First-principles data

According to rev-vdW-DF2, bond scission SiH3Cl* → SiH3* + Cl* on Ru/Si-terminated CsCl-structure RuSi(110) bearing 16.5 Ru per nm² (0.97 nm² surface supercell) (remark: this method missed its lab check on clean surfaces' barriers; the surface itself rearranges; the program warned about an electronic state; only an estimate, as no saddle converged; a reactant or product has no intact minimum) has an Ea,rev (from separately adsorbed products) of 3.15 eV and a transition-state energy relative to the gas-phase reactant of -0.20 eV.
At the RPBE//rev-vdW-DF2 level, NiCl2* dissociation to NiCl* and Cl* on the Ni/Si-terminated NiSi(111) surface with 2.6 preadsorbed Si atoms per nm² (1.16 nm² surface supercell) shows an Ea,rev (from separately adsorbed products) of 1.03 eV, a transition-state energy relative to the gas-phase reactant of -2.17 eV and an ETS(covered) − ETS(clean), both relative to the gas phase of 0.59 eV.
At the rev-vdW-DF2 level, the reaction Al(CH3)* → Al* + CH3* on Al-terminated Al3Ti(110) precovered with 5.7 Al(CH3) per nm² (1.4 nm² surface supercell) (remark: this method missed its lab check on clean surfaces' barriers; the layer rearranges into a lower form than its reference; the layer has a lower arrangement that the search missed; the barrier may be too high, as the path starts above the reactants' lowest state; the saddle has no imaginary mode on a rigid slab; the search may have missed a lower arrangement of the layer) shows an Ea,rev (from separately adsorbed products) of 0.69 eV.
At the r2SCAN+rVV10//rev-vdW-DF2 level, the dissociation of SiHI2* into SiI2* and H* on the Si-terminated Mo3Si(110) surface precovered with 11.8 Si atoms/nm² (1.35 nm² surface supercell) (remark: the same calculation in rev-vdW-DF2 missed its lab check on clean surfaces' barriers; the surface itself rearranges; an adsorbed state may be short-lived) shows an Ea,rev (from separately adsorbed products) of 1.10 eV.